[r²SCAN ΔSCF on r²SCAN+rVV10 geometries] low-cristobalite SiO2 (101) facet terminated by single silanols at 4.9/nm², C atom (in CHCl3MoO2; bonded to H and 2 O) of the adsorbed product of the step O-MoCl4* + HCOOH → O-MoCl3(O2CH)* + HCl (earlier: MoCl5 binds at O-H and loses Cl as HCl), at a coverage of 0.61/nm² (remark: its lab check passed, but had no case like this; the product may have lower forms; less sure, as electrons probably drifted into a level that the hole pulls down): C 1s XPS peak position on a binding-energy scale zeroed at the adsorbate-free surface's vacuum level and calibrated with one measured line = 294.88 eV
[RPBE ΔSCF on r²SCAN+rVV10 geometries] pristine molybdenum (110) substrate, C atom (bonded to H and 2 C, and to Mo of the surface; C-C 1.44 to 1.46 Å, C-surface Mo 2.20 Å; one of 3 alike) of intact adsorbed PhSH, at a coverage of 0.89/nm² (remark: its lab check passed, but had no case like this; at best metastable, as a reacted form is lower): binding energy Eb of the carbon 1s level with respect to the Fermi energy after calibration to one experimental line = 284.08 eV
[HSE06 ΔSCF on r²SCAN+rVV10 geometries] amorphous HfO2 surface with OH at an areal density of 6.7 nm⁻², C atom (bonded to 3 H and C) of intact adsorbed BuNH2, at a coverage of 0.84/nm² (remark: its lab check passed, but had no case like this; one small patch, and a learned potential made the glass): C 1s XPS peak position on a binding-energy scale zeroed at the adsorbate-free surface's vacuum level and calibrated with one measured line = 289.88 eV
[r²SCAN ΔSCF on r²SCAN+rVV10 geometries] pristine copper (111) substrate, C atom (in C8H8O2Ru; bonded to 2 H and 2 C; one of 2 alike) of reacted tricarbonyl(1,3-cyclohexadiene)ruthenium (split into C8H8O2Ru (on Cu) and CO (on Cu)), at a coverage of 1.14/nm² (remark: its lab check passed, but had no case like this; other products may be lower; the hole is probably overscreened in this small cell; a charge-transfer final state, so the main line may lie higher): binding energy Eb of the carbon 1s level with respect to the Fermi energy after calibration to one experimental line = 284.88 eV
[r²SCAN ΔSCF on r²SCAN+rVV10 geometries] hydrogen-passivated Si(100)-2×1 surface with a single H on every dimer atom, C atom (in C5H13O2Si; bonded to 2 H and 2 C) of the adsorbed product of the step Si-H* + Si(nPr)(OMe)3 → Si-Si(nPr)(OMe)2* + MeOH, at a coverage of 0.85/nm² (remark: its lab check passed, but had no case like this; the product may have lower forms): C 1s XPS peak position on a binding-energy scale zeroed at the adsorbate-free surface's vacuum level and calibrated with one measured line = 289.54 eV
[r²SCAN ΔSCF on r²SCAN+rVV10 geometries] clean α-Al2O3(0001) surface, C atom (bonded to 3 H and O) of intact adsorbed SiMe3(OMe), at a coverage of 0.73/nm² (remark: its lab check passed, but had no case like this; at best metastable, as a reacted form is lower): C 1s XPS peak position on a binding-energy scale zeroed at the adsorbate-free surface's vacuum level and calibrated with one measured line = 292.21 eV
[r²SCAN ΔSCF on r²SCAN+rVV10 geometries] pristine iridium (111) substrate, C atom (in CH3N; bonded to 3 H and N) of the adsorbed product of the step NMe2* → NMe* + CH3* (earlier: NMe2 is adsorbed alone), at a coverage of 0.98/nm² (remark: its lab check passed, but had no case like this; the product may have lower forms): binding energy Eb of the carbon 1s level with respect to the Fermi energy after calibration to one experimental line = 284.98 eV
[RPBE ΔSCF on r²SCAN+rVV10 geometries] pristine ruthenium (0001) substrate, C atom (in C8H10ORu; bonded to 2 H, C and Ru) of reacted RuCpEt(CO)2 (split into C8H10ORu (on Ru) and CO (on Ru)), at a coverage of 0.99/nm² (remark: its lab check passed, but had no case like this; other products may be lower): binding energy Eb of the carbon 1s level with respect to the Fermi energy after calibration to one experimental line = 283.37 eV
[r²SCAN ΔSCF on r²SCAN+rVV10 geometries] bare CoSi2(111), ending in a Si-Co-Si trilayer, C atom (bonded to H and 2 C, and to Si of the surface; one of 2 alike) of intact adsorbed CpH, coverage 0.91 per nm² (remark: its lab check passed, but had no case like this): binding energy Eb of the carbon 1s level with respect to the Fermi energy after calibration to one experimental line = 283.74 eV
[r²SCAN ΔSCF on r²SCAN+rVV10 geometries] bare Co(0001), C atom (bonded to 3 H and S) of intact adsorbed MeSH, coverage 1.19 per nm² (remark: its lab check passed, but had no case like this; at best metastable, as a reacted form is lower): binding energy Eb of the carbon 1s level with respect to the Fermi energy after calibration to one experimental line = 285.08 eV
[HSE06 ΔSCF on r²SCAN+rVV10 geometries] hydroxylated monoclinic ZrO2(-111), with 4.5 bridging OH per nm², C atom (in C7H11HfN; bonded to 3 H and N; one of 2 alike) of the adsorbed product of the step O-H* + O-Hf(C5H5)(NMe2)2* → (O)2Hf(C5H5)(NMe2)* + HNMe2 (earlier: HfCp(NMe2)3 binds at O-H and loses NMe2 as HNMe2), coverage 0.75 per nm² (remark: its lab check passed, but had no case like this; the product may have lower forms): C 1s XPS peak position on a binding-energy scale zeroed at the adsorbate-free surface's vacuum level and calibrated with one measured line = 290.25 eV
[RPBE ΔSCF on r²SCAN+rVV10 geometries] TiN(111), with a full layer of O in the places of the next N, and H on one O in three, C atom (in C4H12N, which has no bond to the surface; bonded to 2 H and 2 C; one of 2 alike) of reacted BuNH2 (turned into C4H12N (with H from the slab, with no bond to the surface)), coverage 1.08 per nm² (remark: its lab check passed, but had no case like this; an idealized termination; other products may be lower; the hole is probably overscreened in this small cell; a charge-transfer final state, so the main line may lie higher): binding energy Eb of the carbon 1s level with respect to the Fermi energy after calibration to one experimental line = 286.47 eV
[PBEsol ΔSCF on r²SCAN+rVV10 geometries] gaseous 2,2,2-trifluoroethanol (CF3CH2OH), C atom (bonded to 3 F and C), one molecule in free space: C 1s core ionization energy (vacuum-level reference, calibrated using one measured peak) = 298.32 eV, shift in C 1s core ionisation energy relative to carbon attached to 4 H in CH4 gas = 7.48 eV